First-principles data

With DD-RSH-CAM, we obtain for B at the Mo position in 2H-MoS2 (remark: this method missed its lab check on levels) a zero phonon line (electron capture at charge 0) of 1.13 eV, a relaxation energy (electron capture at charge 0) of 0.05 eV, an emission peak if radiative (electron capture at charge 0) of 1.08 eV and an emission width at 300 K (electron capture at charge 0) of 0.12 eV.
With r2SCAN with HSE06 band edges, we obtain for Ca at the Si position in 4H-SiC (space group P6_3mc, hexagonal) (at the 2a Wyckoff position with 4 C nearest neighbours, average distance 1.88 Å) a zero phonon line (hole capture at charge -2) of 1.74 eV, a relaxation energy (hole capture at charge -2) of 0.28 eV, a mean phonon energy (hole capture at charge -2) of 66 meV, a lower bound on the Huang Rhys factor (hole capture at charge -2) of 4.3, a classical barrier to nonradiative capture (hole capture at charge -2) of 1.86 eV and an emission width at 300 K (hole capture at charge -2) of 0.35 eV.
Calculations on N at the O position in tetragonal BaTiO3 (space group P4mm, tetragonal) (2c Wyckoff site, 2 Ti neighbors, mean distance 1.99 Å) with r2SCAN with HSE06 band edges (remark: the perfect host is probably unstable at 0 K; this method missed its lab check on levels) yield a zero phonon line (electron capture at charge 0) of 1.82 eV, a relaxation energy (electron capture at charge 0) of 1.03 eV, a mean phonon energy (electron capture at charge 0) of 59 meV, a lower bound on the Huang Rhys factor (electron capture at charge 0) of 17.6, a classical barrier to nonradiative capture (electron capture at charge 0) of 0.15 eV and an emission width at 300 K (electron capture at charge 0) of 0.64 eV.
Calculations on Be at the Si position in β-Si3N4 with DD-RSH-CAM yield a zero phonon line (electron capture at charge -1) of 4.56 eV, a relaxation energy (electron capture at charge -1) of 1.02 eV, a mean phonon energy (electron capture at charge -1) of 95 meV, a lower bound on the Huang Rhys factor (electron capture at charge -1) of 10.7, a classical barrier to nonradiative capture (electron capture at charge -1) of 3.07 eV and an emission peak if radiative (electron capture at charge -1) of 3.54 eV.
With DD-RSH-CAM, we obtain for Zn at the Ta position in anosovite-type Ta3N5 (8f Wyckoff site, 6 N neighbours, mean distance 2.09 Å) a zero phonon line (hole capture at charge 0) of 1.23 eV, a relaxation energy (hole capture at charge 0) of 0.89 eV, a mean phonon energy (hole capture at charge 0) of 98 meV and a classical barrier to nonradiative capture (hole capture at charge 0) of 0.03 eV.
With DD-RSH-CAM, we obtain for Ti at the Ga position in corundum-type Ga2O3 (remark: this method missed its lab check on levels) a zero phonon line (hole capture at charge 0) of 4.52 eV, a relaxation energy (hole capture at charge 0) of 1.24 eV, a mean phonon energy (hole capture at charge 0) of 78 meV, a lower bound on the Huang Rhys factor (hole capture at charge 0) of 15.9, a classical barrier to nonradiative capture (hole capture at charge 0) of 2.18 eV and an emission peak if radiative (hole capture at charge 0) of 3.29 eV.
Calculations on an interstitial Ni atom in cubic InP (space group F-43m, cubic) with r2SCAN+rVV10 with HSE06 band edges (remark: a lower state may be missing) yield a zero phonon line (electron capture at charge +1) of 0.75 eV, a relaxation energy (electron capture at charge +1) of 0.16 eV, a mean phonon energy (electron capture at charge +1) of 24 meV, a lower bound on the Huang Rhys factor (electron capture at charge +1) of 6.7, a classical barrier to nonradiative capture (electron capture at charge +1) of 0.56 eV and an emission width at 300 K (electron capture at charge +1) of 0.22 eV.
With r2SCAN with HSE06 band edges, we obtain for interstitial B in zinc-blende ZnSe (space group F-43m) (remark: a lower state may be missing) a zero phonon line (hole capture at charge 0) of 1.68 eV, a relaxation energy (hole capture at charge 0) of 0.81 eV and an emission width at 300 K (hole capture at charge 0) of 0.51 eV.